Task: estimate the ωB97X-D3(BJ) result for the transition state of the gas-phase protolysis NbH3Cp2 + CH3OH → NbH3(CH3O)Cp + CpH (singlet reaction channel).
Answer: breaking Nb–C bond length 2.73 angstrom, Nb-C Mayer bond order (breaking bond) 0.54, breaking H–O bond length 1.29 angstrom, H-O Mayer bond order (breaking bond) 0.34, Nb-O distance (forming bond) 2.02 angstrom and Mayer bond order between the bond-forming Nb and O atoms 0.58